First-principles data

Within r2SCAN ΔSCF on r2SCAN+rVV10 geometries, a C atom (bonded to 3 H and B, and to Ru of the surface; one of 2 alike) of intact adsorbed BMe3 on clean RuAl(110) (adsorbate coverage of 1.00 per nm²) (remark: not checked against measurements) is found to have a core-level C 1s binding-energy shift (relative to C bonded to 3 H and B in gaseous BMe3, after adding the adsorbate-free surface's work function) of -1.51 eV, an initial-state part of the C 1s shift (relative to C bonded to 3 H and B in gaseous BMe3, after adding the adsorbate-free surface's work function) of 1.41 eV and a final-state (screening) part of the C 1s shift (relative to C bonded to 3 H and B in gaseous BMe3, after adding the adsorbate-free surface's work function) of -2.92 eV.
Within r2SCAN+rVV10, the reaction Al-O + H2O → Al-OH + H-O of one molecule with one Al-O bond in amorphous phase of Al3O3N (at one Al–O bond (1.74 Å) chosen for its low-lying transition state, where the attacked Al has 3 O and 1 N neighbors and the leaving O has 3 Al, at 117° and 126° to the bond) (remark: a learned potential made the glass; other bonds change too; the attacked bond doesn't fully break) is found to have a zero-point energy correction to the transition-state energy relative to the free gas and the empty glass of 0.03 eV and a ΔZPE of reaction (vs. free molecule + bare glass) of 0.15 eV.
Within DD-r2SCAN, Ag on Mg's site in MgO (Fm-3m) (in its lowest form at each charge) (remark: not checked against measurements) is found to have a (0/+) donor level above the valence band of 2.62 eV, a ∂(ε(+1/0) − E_VBM)/∂P of 14 meV/GPa and a pressure coefficient of the (+1/0) transition level relative to the conduction band, as depth below the CBM of 51 meV/GPa.
Co(O)H → CoO + H (gas phase) was studied in CCSD(T)//ωB97X-D3(BJ) (remark: not checked against measurements; some of this molecule's thresholds have a large triples correction), where its BDE at 0 K equals 2.49 eV.
the formation of the loosely bound complex NHI⁻ and a free H atom by DEA to NH2I in the gas phase was studied in r2SCAN-D4//ωB97X-D3(BJ) (remark: not checked against measurements; a ground state's spin is unsure), where its thermochemical threshold at 0 K equals 2.27 eV.
an isolated pair of neutral Ne and Sr atoms (lowest electronic state found, positive if the Sr end is positive) was studied in scalar-relativistic r2SCAN, where its net electric dipole at a pair distance of 1.1 Å equals -0.56 D, its net electric dipole at a pair distance of 1.2 Å equals -0.75 D, its net electric dipole at a pair distance of 1.3 Å equals -0.82 D, its net electric dipole at a pair distance of 1.4 Å equals -0.89 D, its net electric dipole at a pair distance of 1.5 Å equals -0.99 D and its net electric dipole at a pair distance of 1.6 Å equals -1.11 D.
monolayer SnS2 on a polar monolayer of CuInP2Se6 (√3×√3 on 1×1 cells, rotated by 30°, the polar layer strained to fit, the polar layer's dipole towards SnS2, which lies on its side with the Cu) was studied in rev-vdW-DF2 (remark: not checked against measurements), where its interlayer binding energy equals 18.61 meV Å⁻², its vertical distance between the nearest atomic planes of adjacent layers equals 3.060 Å and its voltage of the top-side vacuum with respect to the bottom-side vacuum equals 0.04 V.
the gas-phase dissociation AsH2Et⁺ → AsHEt⁺ + H was studied in ωB97M-V//ωB97X-D3(BJ) (remark: not checked against measurements), where its dissociation energy (T = 0 K) equals 2.16 eV.
Within ωB97M-V/SMD//B3LYP-D4, the second intermediate in the aqueous cleavage of the Si-O bond of Si(OH)3-OAl(OH)3⁻ (a cluster model of a silicate of Al) by HF with H3O⁺ (3 further explicit waters, etchant at 1 mol/L, its parts already together, associative path; at this point: adduct) is found to have a WBI(Si–O_leaving) of 0.78, a partial charge on the central Si from IAO population analysis of 1.92 e, a partial charge on the leaving oxygen from intrinsic atomic orbital analysis of -1.07 e and a new-bond Si–F Wiberg index of 0.49.
Within RPBE//rev-vdW-DF2, scission of CH2N* into CH2* and N* on the (100) face of the δ phase of Ni2Si terminated by Ni (axes b < a < c) is found to have an activation barrier relative to the adsorbed reactant of 1.54 eV.
the reaction Co(Cp)* → Co(cyclo[CCHCHCHCH])* + H* on Si-terminated CoSi2(111) was studied in harmonic transition-state theory on RPBE//rev-vdW-DF2, where its log10 k_f(200 °C) in s⁻¹ equals -7.1, its log10 k_f(300 °C) in s⁻¹ equals -3.7, its log10 k_f(400 °C) in s⁻¹ equals -1.2 and its log10 of the reverse rate constant in s⁻¹ at 300 °C, per site at unit coverages equals 1.5.
Within DD-PBE0 on HSE06 geometries, an Ag substitutional on Si (AgSi) in low quartz (silicon dioxide) (charge 0, spin 1/2, about C2 symmetry, nucleus: O with 1 Si at 1.61 Å and 1 Ag at 1.89 Å, 2.83 Å from the atom with the most spin, mean of 2 alike) (remark: HSE06, which gave the structure, may spread the hole too far) is found to have a ¹⁷O A_iso of -9.58 MHz, a ¹⁷O dipolar hyperfine coupling T (A∥ = a_iso + 2T) of 11.6 MHz, an electric quadrupole interaction constant eQV_zz/h of O-17 of -7.63 MHz and a net spin within the atom's Voronoi cell of -0.056 electrons.
Within HSE06-D3//r2SCAN+rVV10, EtSH adsorbed on diamond(100)-(2×1), with one H on each dimer atom (coverage 0.99 per nm², intact) (remark: not checked against measurements) is found to have an E_slab+ads − E_slab − E_ads,free of -0.34 eV.
Within r2SCAN+rVV10, Pca2₁ HfO2 with 6.25% Si on the cation sites ((001) film, biaxial strain ε = 0%, one quasi-random cation arrangement in a Hf30Si2O64 cell) is found to have an effective coordination number of silicon of 5.3, an average bond length of Si of 1.803 Å, an effective coordination number of hafnium of 6.4, an average bond length of Hf of 2.116 Å, an effective coordination number of oxygen of 3.1 and an average bond length of O of 2.080 Å.
Within transition-state theory on r2SCAN+rVV10, the etch step NF3(g) → F (on 3 Cu) + NF2 (on 1 Cu) (NF3 breaking its N-F bond) on bare Cu(111) (0.88 nm² cell) (remark: not checked against measurements; a structure isn't fully relaxed) is found to have a log10 of the reaction rate per free site (s⁻¹) from the gas at 1 Torr and 25 °C of 1.1, a log10 of the reaction rate per free site (s⁻¹) from the gas at 1 Torr and 250 °C of 1.8, a log10 of the reaction rate per free site (s⁻¹) from the gas at 1 Torr and 600 °C of 2.4, a log10 of the unimolecular rate constant in s⁻¹ at 25 °C, adsorbed state to transition state of 8.2 and a log10 of the unimolecular rate constant in s⁻¹ at 250 °C, adsorbed state to transition state of 10.1.
the first transition state in the aqueous cleavage of the Y-O bond of Y(OH)2(H2O)-OY(OH)2(H2O) (a cluster model of Y2O3) by HF (3 further explicit waters, etchant at 1 mol/L, a path on which the metal first binds the new group; at this point: Y-F forms) was studied in ωB97M-V/SMD//B3LYP-D4, where its WBI(Y–O_leaving) equals 0.47, its partial charge on the central Y from IAO population analysis equals 1.50 e, its partial charge on the leaving oxygen from intrinsic atomic orbital analysis equals -0.84 e and its bond order (Wiberg) of the nascent Y–F bond equals 0.10.
Within rev-vdW-DF2//r2SCAN+rVV10, the removal of one surface atom as SnF4(g) on hydroxylated rutile SnO2(110), with 4.7 terminal OH and 4.7 bridging OH per nm², after replacing 9.3 OH per nm² by F (cell area 1.29 nm²) (remark: not checked against measurements; an upper bound; sensitive to the slab's thickness) is found to have an energy of removal at the most favourable site found, using surface ligands where any are needed of 5.96 eV.
Within r2SCAN+rVV10, the reaction OH(surface) + HBr(g) → Br(surface) + H2O(g) on hydroxylated monoclinic HfO2(-111), with 2.3 terminal OH and 2.3 bridging OH per nm², after replacing 3.1 OH per nm² by Br (cell area 1.31 nm²) (remark: not checked against measurements) is found to have an integral reaction energy at this coverage, averaged from zero coverage of -0.48 eV and an average ΔE of reaction over the coverage range from 1.5 per nm² to the present coverage of -0.30 eV.
Fe-doped polar orthorhombic ZrO2 (Pca2₁) with Fe on 18.8% of cation sites and charge-compensating vacancies on 4.69% of O sites (zero external stress, random alloy modelled by one Zr26Fe6O61 SQS) was studied in HSE (remark: not checked against measurements), where its ⟨ε_∞⟩ equals 4.72.
Within optB88-vdW//rev-vdW-DF2, CH3F(a) → CH3(a) + F(a) on the Mo(110) facet (remark: not checked against measurements) is found to have an energy of reaction with all species adsorbed separately of -2.24 eV.
Within HSE06 on r2SCAN+rVV10 geometries, tetragonal (P42/nmc) ZrO2 with La on 6.25% of the cation sites, Ce on 3.12% of the cation sites and compensating vacancies on 1.56% of the O sites (stress-free, one quasi-random Zr29La2CeO63 cell) (remark: the same calculation in r2SCAN+rVV10 missed its lab check) is found to have an energy above the polar orthorhombic phase (Pca2_1) of 1.0 meV per formula unit.
Au on Si's site in 4H-SiC (P63mc) (4H polytype, hexagonal (h) Si site, charge -1, 2 unpaired electrons, no free-carrier scattering, 1e20 defects/cm³) was studied in HSE06 (partly with r2SCAN force constants) + T-matrix and Boltzmann transport (remark: the same calculation in r2SCAN missed its lab check on dopants that give free carriers; the defect's scattering is probably a little low; leaves out scattering by the defect's spin or reorientation; from a small supercell, whose images affect the defect strongly; the force constants are rough), where its average inverse relaxation time for phonon-defect scattering at 2 THz (force-constant change ΔK only) equals 2.4 ns⁻¹, its average inverse relaxation time for phonon-defect scattering at 3 THz (force-constant change ΔK only) equals 18 ns⁻¹, its average inverse relaxation time for phonon-defect scattering at 4 THz (force-constant change ΔK only) equals 110 ns⁻¹, its average inverse relaxation time for phonon-defect scattering at 6 THz (force-constant change ΔK only) equals 280 ns⁻¹, its average inverse relaxation time for phonon-defect scattering at 8 THz (force-constant change ΔK only) equals 170 ns⁻¹ and its average inverse relaxation time for phonon-defect scattering at 12 THz (force-constant change ΔK only) equals 110 ns⁻¹.
Within RPBE//PBE0-D3(BJ), the gas-phase reaction Ru(PF3)5 → Ru(PF3)4 + PF3 (remark: the same calculation in ωB97M-V missed its lab check) is found to have a reaction enthalpy Δ_rH at T = 298 K of 105.5 kJ mol⁻¹.
gaseous VCl3(SMe) (name: trichloro(methanethiolato)vanadium) was studied in ωB97M-V without VV10//ωB97X-D3(BJ) (remark: not checked against measurements), where its mean electronic polarisability at zero frequency equals 17.4 Å3.
Within r²SCAN, indium(III) phosphide (InP) (F-43m) (stretched along [100] with all other stress components relaxed to a constant 4 GPa hydrostatic pressure, stress and strain in excess of their hydrostatic values) is found to have a transverse strain ε_⊥ orthogonal to [010] and the load under an applied tensile strain of 1% of -0.4 %, a transverse strain ε_⊥ orthogonal to [010] and the load under an applied tensile strain of 2.5% of -0.9 %, a transverse strain ε_⊥ orthogonal to [010] and the load under an applied tensile strain of 5% of -1.8 %, a transverse strain ε_⊥ orthogonal to [010] and the load under an applied tensile strain of 7.5% of -2.7 %, a transverse strain ε_⊥ orthogonal to [010] and the load under an applied tensile strain of 10% of -3.4 % and a transverse strain ε_⊥ orthogonal to [010] and the load under an applied tensile strain of 12.5% of -4.2 %.
Within DD-RSH-CAM, the Ti interstitial (Ti_i) in zinc-blende gallium(III) arsenide is found to have a nearest-neighbour Ti–Ga distance, charge state +2 of 2.66 Å and a nearest-neighbour Ti–Ga distance, charge state +1 of 2.61 Å.
The band of the antisymmetric N-H stretch of weakly hydrogen-bonded NH2 bonded to Si (2 modes per cell) at the reacting site after the step N-H* + Si(nPr)Cl3 → N-Si(nPr)Cl2* + HCl on β-Si3N4(0001) with 6.0 NH2 and 6.0 NH per nm² (1.5 nm² cell) was studied in rev-vdW-DF2 (remark: such values missed their lab check in r2SCAN+rVV10; the product may have lower forms), where its harmonic freq. (intensity-weighted avg.) equals 3493 cm⁻¹.
Within TASK, interstitial H near the interface of Hf0.5Zr0.5O2/SiO2 on Si(001) (0.3 Å into the amorphous SiO2 from interface 4, the lower (001) face of Si against SiO2, bonded to 1 O at charge +1, bonded to 1 Si at charge -1) (remark: one site in one model; its depth differs with its charge; the same calculation in HSE06 missed its lab check) is found to have an effective correlation energy U (negative for negative-U behavior), charge state 0 of -1.09 eV.
Within LAK on r2SCAN geometries, an In atom (bonded to 5 O; 3.90 Å from the defect) at interstitial H (charge -1; as H on metal; nearest metals In at 1.9 Å, In at 2.0 Å, Zn at 2.2 Å, Ga at 3.2 Å and Zn at 3.3 Å) in underdense amorphous InGaZnO4 of density 5.53 g/cm³ (remark: such values missed their lab check, which had only other elements; a learned potential made the glass; usually not the lowest form at this charge) is found to have a ¹¹⁵In nuclear quadrupole coupling constant (C_Q) of -194 MHz.
C hopping between interstitial positions in copper dialuminide (CuAl2) (I4/mcm) was studied in RPBE on rescaled r2SCAN geometries (remark: not checked against measurements), where its migration energy E_m along [001] excluding zero-point energy equals 0.78 eV and its ZPE-corrected migration barrier in the [001] direction (ZPE from r2SCAN) equals 0.75 eV.
Within HSE06 (partly with r2SCAN force constants) + T-matrix and Boltzmann transport, interstitial Al in diamond-cubic Ge (Fd-3m) (charge +1, no free-carrier scattering, 1e20 defects/cm³) (remark: the same calculation in r2SCAN missed its lab check on dopants that give free carriers; from a small supercell, whose images affect the defect strongly) is found to have an average inverse phonon lifetime due to defects at 0.5 THz of 0.020 ns⁻¹, an average inverse phonon lifetime due to defects at 1 THz of 0.35 ns⁻¹, an average inverse phonon lifetime due to defects at 1.5 THz of 3.6 ns⁻¹, an average inverse phonon lifetime due to defects at 2 THz of 57 ns⁻¹, an average inverse phonon lifetime due to defects at 3 THz of 42 ns⁻¹ and an average inverse phonon lifetime due to defects at 4 THz of 120 ns⁻¹.
Within r2SCAN+rVV10, a t-Hf0.5Zr0.5O2 (110) slab in vacuum (P42/nmc, 8 cation layers) (indexed with a = 3.6 Å, b = 3.6 Å, c = 5.2 Å, Hf and Zr on alternating planes, each surface with 2 × (2 F in place of one O) per 26 Å²) (remark: not checked against measurements; it may have no barrier to the lower form; only metastable; the k-mesh can miss a band edge) is found to have a χ (from bulk CBM, face with higher E_vac) of 3.46 eV and a bulk-referenced electron affinity (lower-vacuum-level side) of 3.39 eV.